Simulation summary

Crystal, Symmetry, Method, Result
Sn2CuSrSe4, Cmcm, r2SCAN+rVV10, mean interband ε″ (800–2500 nm) 5.9
Cs3Ce2SnS6, C2/m, r2SCAN+rVV10, ΔH_f -1.72 eV per atom